DFT results

When the point defect Ni_i in HfO2 (P42/nmc) (growth conditions chosen to minimise the dopant's formation energy, Ni chemical potential 0 eV referenced to the element) is calculated with r²SCAN with HSE06 band edges (remark: a lower state may be missing; not checked against measurements), the defect formation energy at the valence band maximum (q = -2) is 14.38 eV and the formation energy (EF = Eg/2) is 2.71 eV.
We ran r²SCAN with HSE06 band edges + a hydrogenic model with r²SCAN's band mass on the point defect P_Ga in alpha-GaN (under the most favourable growth conditions for the dopant, Δμ_P = -0.78 eV and Δμ_Ga = -0.27 eV relative to the elemental phases) (remark: not checked against measurements) and found that its defect formation energy at the valence band maximum (q = +1) is 0.66 eV and its defect formation energy at the valence band maximum (q = 0) is 3.85 eV.
We ran r²SCAN+rVV10 with HSE06 band edges on the point defect B_i in alpha-SnO (P4/nmm) (growth conditions chosen to minimise the dopant's formation energy, B chemical potential -2.13 eV referenced to the element) (remark: an unsure finite-size correction; a lower state may be missing; not checked against measurements) and found that its defect formation energy at the valence band maximum (q = +1) is 3.46 eV and its formation energy (EF = Eg/2) is 3.60 eV.
When the point defect La_Si in sinoite (Si2ON2) (under the most favourable growth conditions for the dopant, Δμ_La = -4.06 eV and Δμ_Si = -1.6 eV relative to the elemental phases) is calculated with r²SCAN with HSE06 band edges (remark: not converged with the cell's size; an unsure finite-size correction; not checked against measurements), the defect formation energy at the valence band maximum (q = -3) is 20.81 eV.
We ran r²SCAN with HSE06 band edges on the point defect Zr_Si in 3C-SiC (under the most favourable growth conditions for the dopant, Δμ_Zr = -2.01 eV and Δμ_Si = -0.59 eV relative to the elemental phases) (remark: not checked against measurements) and found that its defect formation energy at the valence band maximum (q = 0) is 3.52 eV and its formation energy (EF = Eg/2) is 3.52 eV.
We ran r²SCAN+rVV10 with HSE06 band edges on the point defect Ti_In in ZB InP (under the most favourable growth conditions for the dopant, Δμ_Ti = -2.6 eV and Δμ_In = -0.62 eV relative to the elemental phases) (remark: not checked against measurements) and found that its defect formation energy at the valence band maximum (q = +1) is 1.00 eV, its defect formation energy at the valence band maximum (q = 0) is 1.88 eV, its defect formation energy at the valence band maximum (q = -1) is 3.38 eV and its formation energy (EF = Eg/2) is 1.71 eV.
We ran r²SCAN+rVV10 with HSE06 band edges + a hydrogenic model with r²SCAN's band mass on the point defect Zr_Al in ordered In0.75Al0.25As (P-43m) (alloy with ordered site occupancies, growth conditions best suited to forming the defect, μ_Zr − μ_Zr(elemental) = -2 eV, μ_Al − μ_Al(elemental) = -0.49 eV) (remark: not checked against measurements) and found that its defect formation energy at the valence band maximum (q = 0) is 2.00 eV.
We ran r²SCAN+rVV10 with HSE06 band edges on the point defect Sr_Ge in α-GeTe (under the most favourable growth conditions for the dopant, Δμ_Sr = -3.96 eV and Δμ_Ge = 0 eV relative to the elemental phases) (remark: not checked against measurements) and found that its defect formation energy at the valence band maximum (q = 0) is 0.91 eV and its formation energy (EF = Eg/2) is 0.91 eV.
When As on Mg's site in MgO (Fm-3m) (in the growth that favours it most, with chemical potentials relative to the elements of 0 eV for As and -3.64 eV for Mg) is calculated with r²SCAN with HSE06 band edges (remark: not checked against measurements), the defect formation energy at the valence band maximum (q = +2) is -2.60 eV, the defect formation energy at the valence band maximum (q = +1) is -0.51 eV, the defect formation energy at the valence band maximum (q = 0) is 4.86 eV, the defect formation energy at the valence band maximum (q = -1) is 10.62 eV, the defect formation energy at the valence band maximum (q = -2) is 16.52 eV and the formation energy (EF = Eg/2) is 2.76 eV.
When the point defect Zn_i in tetragonal TiBaO3 (growth conditions chosen to minimise the dopant's formation energy, Zn chemical potential 0 eV referenced to the element) is calculated with r²SCAN with HSE06 band edges (remark: the perfect host is probably unstable at 0 K; a lower state may be missing; not checked against measurements), the defect formation energy at the valence band maximum (q = +2) is -1.86 eV and the formation energy (EF = Eg/2) is 1.44 eV.
When interstitial F in In4AsP3 (P-43m) (an ordered alloy, in the growth that favours it most, with chemical potentials relative to the elements of -3.55 eV for F) is calculated with r²SCAN+rVV10 with HSE06 band edges (remark: a lower state may be missing; not checked against measurements), the defect formation energy at the valence band maximum (q = +1) is 1.31 eV, the defect formation energy at the valence band maximum (q = -1) is 1.33 eV and the formation energy (EF = Eg/2) is 0.76 eV.
When the point defect Ta_i in tungstenite (WS2) (P63/mmc) (growth conditions chosen to minimise the dopant's formation energy, Ta chemical potential -1.08 eV referenced to the element) is calculated with r²SCAN+rVV10 with HSE06 band edges (remark: a lower state may be missing; not converged with the cell's size; not checked against measurements), the defect formation energy at the valence band maximum (q = +1) is 5.11 eV.
When the point defect Hf_Cd in zinc-blende CdS (under the most favourable growth conditions for the dopant, Δμ_Hf = -2.18 eV and Δμ_Cd = 0 eV relative to the elemental phases) is calculated with r²SCAN with HSE06 band edges (remark: not checked against measurements), the defect formation energy at the valence band maximum (q = +2) is -2.18 eV and the formation energy (EF = Eg/2) is -0.07 eV.
When interstitial Al in trigonal Te (P3121) (in the growth that favours it most, with chemical potentials relative to the elements of -1.34 eV for Al) is calculated with r²SCAN+rVV10 with HSE06 band edges (remark: an unsure finite-size correction; a lower state may be missing; the defect may not keep this charge in a larger cell; not checked against measurements), the defect formation energy at the valence band maximum (q = -2) is 3.65 eV.
We ran r²SCAN with HSE06 band edges on the point defect W_Ge in alpha-Ge (under the most favourable growth conditions for the dopant, Δμ_W = 0 eV and Δμ_Ge = 0 eV relative to the elemental phases) (remark: an unsure finite-size correction; the defect may not keep this charge in a larger cell; not checked against measurements) and found that its defect formation energy at the valence band maximum (q = -2) is 4.99 eV, its defect formation energy at the valence band maximum (q = -3) is 6.37 eV and its defect formation energy at the valence band maximum (q = -4) is 7.22 eV.
We ran r²SCAN with HSE06 band edges on the point defect Si_N in ordered Ga0.125Al0.875N (Cm) (chemically ordered alloy, host site 2a with 3 Al/1 Ga coordination, d_avg = 1.91 Å, in the growth limit that most favors the defect, μ_Si = -1.24 eV and μ_N = -1.3 eV vs. the elements) (remark: not checked against measurements) and found that its defect formation energy at the valence band maximum (q = +2) is 5.15 eV, its defect formation energy at the valence band maximum (q = +1) is 6.63 eV and its defect formation energy at the valence band maximum (q = -1) is 11.65 eV.
We ran r²SCAN with HSE06 band edges on F on O's site in Dy2O3 (Ia-3) (in the growth that favours it most, with chemical potentials relative to the elements of -6.15 eV for F and -6.32 eV for O) (remark: the guest's 4f shell is frozen; not checked against measurements) and found that its defect formation energy at the valence band maximum (q = +1) is -4.11 eV, its defect formation energy at the valence band maximum (q = -1) is 6.51 eV and its formation energy (EF = Eg/2) is -1.38 eV.
We ran r²SCAN with HSE06 band edges + a hydrogenic model with r²SCAN's band mass on the point defect H_i in anatase TiO2 (I41/amd) (growth conditions chosen to minimise the dopant's formation energy, H chemical potential -0.71 eV referenced to the element) (remark: not checked against measurements) and found that its defect formation energy at the valence band maximum (q = 0) is 1.28 eV.
We ran r²SCAN with HSE06 band edges on the point defect Gd_Cu in cuprite (Cu2O) (under the most favourable growth conditions for the dopant, Δμ_Gd = -7.02 eV and Δμ_Cu = 0 eV relative to the elemental phases) (remark: not converged with the cell's size; the guest's 4f shell is frozen; not checked against measurements) and found that its defect formation energy at the valence band maximum (q = +2) is 1.84 eV and its formation energy (EF = Eg/2) is 3.87 eV.
When the point defect Mn_Si in ordered Ge0.25Si0.75 (P-4m2) (ordered alloy, host site 2g (neighbors: 2 × Si, 2 × Ge, ⟨d⟩ = 2.38 Å), growth limit of lowest defect formation energy, μ − μ(element) = -0.83 eV for Mn and 0 eV for Si) is calculated with r²SCAN with HSE06 band edges (remark: not checked against measurements), the defect formation energy at the valence band maximum (q = +1) is 2.34 eV, the defect formation energy at the valence band maximum (q = 0) is 2.60 eV, the defect formation energy at the valence band maximum (q = -1) is 3.20 eV and the formation energy (EF = Eg/2) is 2.60 eV.
When the point defect Cr_i in diamond (C) (growth conditions chosen to minimise the dopant's formation energy, Cr chemical potential -0.08 eV referenced to the element) is calculated with r²SCAN with HSE06 band edges (remark: a lower state may be missing; not checked against measurements), the defect formation energy at the valence band maximum (q = +1) is 14.16 eV, the defect formation energy at the valence band maximum (q = 0) is 15.49 eV, the defect formation energy at the valence band maximum (q = -1) is 19.29 eV, the defect formation energy at the valence band maximum (q = -2) is 24.54 eV and the formation energy (EF = Eg/2) is 15.49 eV.
When Sb on Se's site in wurtzite CdSe (P63mc) (in the growth that favours it most, with chemical potentials relative to the elements of 0 eV for Sb and -1.29 eV for Se) is calculated with r²SCAN+rVV10 with HSE06 band edges + a polaron self-interaction correction (remark: not checked against measurements), the defect formation energy at the valence band maximum (q = 0) is 1.20 eV and the formation energy (EF = Eg/2) is 1.20 eV.
When the point defect N_i in rhombohedral AlF3 (growth conditions chosen to minimise the dopant's formation energy, N chemical potential -1.03 eV referenced to the element) is calculated with r²SCAN with HSE06 band edges (remark: a lower state may be missing; not checked against measurements), the defect formation energy at the valence band maximum (q = +2) is 2.61 eV, the defect formation energy at the valence band maximum (q = +1) is 3.61 eV, the defect formation energy at the valence band maximum (q = 0) is 6.58 eV, the defect formation energy at the valence band maximum (q = -1) is 13.63 eV, the defect formation energy at the valence band maximum (q = -2) is 22.53 eV and the formation energy (EF = Eg/2) is 6.58 eV.
When the point defect B_i in CaF2 (Fm-3m) (growth conditions chosen to minimise the dopant's formation energy, B chemical potential 0 eV referenced to the element) is calculated with r²SCAN with HSE06 band edges (remark: a lower state may be missing; not checked against measurements), the defect formation energy at the valence band maximum (q = +2) is -5.23 eV, the defect formation energy at the valence band maximum (q = +1) is -0.01 eV, the defect formation energy at the valence band maximum (q = 0) is 6.36 eV, the defect formation energy at the valence band maximum (q = -1) is 13.37 eV and the defect formation energy at the valence band maximum (q = -2) is 22.33 eV.